First-principles data

Ag2Ga2SSe3 in P1, P1 order with 58% unlike pairs by DFT (PBEsol) -> total energy with respect to the C2-ordered phase 62.62 meV atom⁻¹
Li2Al2SeS3 in Amm2, P1 order with 50% unlike pairs by HSE06 hybrid DFT -> total energy with respect to the C2-ordered phase 130.7 meV atom⁻¹
ordered MgSnP$_{0.5}$As$_{1.5}$ in Amm2 by DFT (PBEsol) -> total energy with respect to the C2-ordered phase 60.53 meV atom⁻¹
ordered BeSiP$_{1.5}$As$_{0.5}$ in Fmm2, ordered, space group P1, 67% unlike pairs by r2SCAN meta-GGA -> total energy with respect to the C2-ordered phase 8.117 meV atom⁻¹
ordered Cd$_{0.75}$Zn$_{0.25}$Te$_{0.5}$Se$_{0.5}$ in Cm, ordered, space group P1, 50% unlike pairs by HSE06 hybrid DFT (remark: doubtful: it includes the strain energy of another functional's geometry) -> total energy with respect to the C2-ordered phase 2.296 meV atom⁻¹
ordered MgGeP$_{1.5}$As$_{0.5}$ in C2, ordered, space group P1, 67% unlike pairs by PET-MAD-S 1.6 (machine-learned potential) -> total energy with respect to the C2-ordered phase 0.053 meV atom⁻¹
ordered BeGeP$_{0.5}$Sb$_{0.5}$As in P1, ordered, space group P1, 58% unlike pairs by DFT (PBEsol) (remark: doubtful: it relaxed to a cell whose proportions differ from the given one's by over 8%) -> total energy with respect to the C2-ordered phase 23.69 meV atom⁻¹
YInCl6 in C2/c by r²SCAN+rVV10 -> total energy with respect to the C2-ordered phase -5.587 meV atom⁻¹
Li$_2$PbSnS$_2$Se$_2$ in P$\bar{4}$2m, ordered, space group P2, 67% unlike pairs by DFT (PBEsol) -> total energy with respect to the C2-ordered phase 9.097 meV atom⁻¹
MgCd$_2$Te$_3$ in C222, ordered, space group C222, 27% unlike pairs by PET-MAD-S 1.6 (machine-learned potential) -> total energy with respect to the C2-ordered phase 0.279 meV atom⁻¹
B$_5$P$_2$AsSb$_2$ in P1, ordered, space group P1, 67% unlike pairs by HSE06 hybrid DFT -> total energy with respect to the C2-ordered phase 0.803 meV atom⁻¹
ordered AgAlS$_{0.5}$Te$_{1.5}$ in Pc, ordered, space group P1, 42% unlike pairs by PBEsol+D3(BJ) (remark: doubtful: it includes the strain energy of another functional's geometry) -> total energy with respect to the C2-ordered phase 9.468 meV atom⁻¹
CoAlCl$_6$ in C2/m by SevenNet-l3i5 (machine-learned potential) (remark: doubtful: it includes the strain energy of another functional's geometry) -> total energy with respect to the C2-ordered phase -3.123 meV atom⁻¹
ordered Zr$_{0.5}$Ti$_{0.5}$N in P2/m by mBEEF (remark: doubtful: it includes the strain energy of another functional's geometry) -> total energy with respect to the C2-ordered phase 18.20 meV atom⁻¹
GaAlBAs$_2$P in P1, ordered, space group P1, 56% unlike pairs by HSE06 hybrid DFT -> total energy with respect to the C2-ordered phase -0.396 meV atom⁻¹
ordered CdSiP$_{0.5}$As$_{1.5}$ in Cm, ordered, space group P1, 50% unlike pairs by GAM (remark: doubtful: it includes the strain energy of another functional's geometry) -> total energy with respect to the C2-ordered phase 93.42 meV atom⁻¹